Computed values

Within r²SCAN+U shifted to the HSE06 gap, SrAg2MnV2O8 (C2/c) is found to have a refractive index at 589 nm (along b) of 2.21, a refractive index at 589 nm (at 9° from a) of 2.21 and a refractive index at 589 nm (nearly perpendicular to the ab plane) of 2.28. Mg2ZnRuO6 (#146) was studied in r2SCAN meta-GGA, where its log moment slope with log volume equals -0.03 and its hydrostatic bulk modulus equals 143 GPa. V3B2 (#127) was studied in r2SCAN meta-GGA, where its field gradient Vzz (B) equals 0.25 ×10²¹ V/m², its field gradient's asymmetry (B) equals 0.48, its quadrupole coupling size (B) equals 0.242 MHz and its highest NQR line (B) equals 0.126 MHz. Within r2SCAN meta-GGA, LaRhCuSn2 (#129) is found to have a reflectance (450 nm) of 40 %, a reflectance (550 nm) of 47 %, a reflectance (633 nm) of 48 % and a reflectance (650 nm) of 51 %.